Computed values

1. bare Si(100), with buckled dimers (p(2×2)) versus methylated amorphous SiO2 (a model of SiOCH), with 2.8 Si-CH3 and 1.4 OH per nm², initial uptake of SiCl4 with no inhibitor, gas-phase precursor at a pressure of 10 Pa: transition-state theory on rev-vdW-DF2//r2SCAN+rVV10 (no better than guessing on published processes) (remark: this method missed its lab check on sticking probabilities; first steps on ideal surfaces, not a film's selectivity; one patch of a glass that a learned potential made; the limits are for a further step that takes 1 s or no time; the slab may have a lower form; this approach missed its lab check on selectivity; uptake on bare Si may be too low) log10 relative uptake rate (bare Si vs. SiOCH, 600 °C, lower limit) 3.5, upper limit of the log10 uptake rate ratio, bare Si vs. SiOCH, at 600 °C 4.9